According to DD-r2SCANH, ZnTiF₆ (zinc titanium fluoride) (Fm3̄m) has a computed band gap E_g of 9.9 eV.

According to HSE06, PdNiSn intermetallic (P4₂/mmc) has a DOS within ~0.2 eV of E_F of 0.339 states/eV per atom.

Experimentally, unstrained Ta2O5 (phase not stated) has a band gap of 4.0 eV (approximate). At the LDA level, Ta₂O₅ (tantalum oxide) (Cmmm) (shear strain of +2.4% between the [100] and [010] directions) shows a computed band gap E_g of 2.1 eV.

As measured, unstrained Cu2CdSiS4 (orthorhombic, Pmn21) has a band gap of 2.45 eV. According to HSE06, Cu2CdSiS4 (Pmn21) (+1.5% uniaxial strain along [010], other dimensions held) has a computed minimum direct energy gap of 2.311 eV.

According to OFR2, AgCuCdSiTe₄ (I4̄) has a ΔE_f of -0.2 eV per atom.

According to PET-OMAD-S (machine-learned potential), SrCdO₂ (strontium cadmium oxide) (R3̄m) (remark: without LO-TO splitting) has a maximum zone-center phonon frequency (no LO-TO splitting) of 427 cm-1.

At the r2SCANh level, Al₂NP (P3m1) (at 5 GPa) shows a volume per atom of 14 Å³/atom.

According to PBEsol, ScTi₂Si₂ (scandium titanium silicide) (P4/mbm) has a ρ(300 K) of 54 micro-ohm cm.